Simulation summary

Formula  Symmetry  Case  Functional  Result
Fe2 Ge3 Sc2  Cmcm  -  r2SCAN  mean density of states in a window of roughly ±0.4 eV centred on E_F 0.554 states/eV per atom; spin polarization near the Fermi level -29.37 %; largest local magnetic moment (spin contribution) 2.655 μB
C1 Mo1 Si2 Ti1 Y2  Cm  Cm order with 33% unlike pairs  r2SCAN  mean density of states in a window of roughly ±0.4 eV centred on E_F 0.452 states/eV per atom; spin polarization near the Fermi level -3.55 %; largest local magnetic moment (spin contribution) 0.632 μB; energy relative to the Cm ordering with 100% unlike pairs 0.399 meV per atom
C6 Ge3 Ta2 Ti1  P3m1  on the lattice of Ta2TiSi3C6  r2SCAN  mean density of states in a window of roughly ±0.4 eV centred on E_F 0.281 states/eV per atom
C6 Cr1 Mo2 Nb1 W2  Cm  -1.2% biaxial strain in the (001) plane  TASK  mean density of states in a window of roughly ±0.4 eV centred on E_F 0.312 states/eV per atom
nickel digermanide  Cmce  +2% biaxial strain in the (010) plane  optB88-vdW  mean density of states in a window of roughly ±0.4 eV centred on E_F 0.382 states/eV per atom
Y3As2Bi  P-3m1  -  PBEsol  mean density of states in a window of roughly ±0.4 eV centred on E_F 0.217 states/eV per atom
Mo1 Se6 V2  P-1  P-1 order  rVV10  mean density of states in a window of roughly ±0.4 eV centred on E_F 0.540 states/eV per atom; total-energy difference E − E(ordered C2/m) 20.46 meV per atom
S7 Te1 Ti1 W3  P3m1  -  r2SCAN+D3(BJ)  mean density of states in a window of roughly ±0.4 eV centred on E_F 0.163 states/eV per atom